wurtzite-stannite Cu2CdSiS4, 5 GPa
functional: HSE
strong-absorption onset (α = 10 μm⁻¹): 4.110 eV
589 nm reflectivity: 18.45 %
real refractive index (589 nm): 2.506
imaginary refractive index (589 nm): 0.000
real refractive index (193 nm): 2.655
imaginary refractive index (193 nm): 1.441

Mo2Re2S3Te5 (P3m1, no. 156)
functional: HSE
calculated electronic band gap: 0.00 eV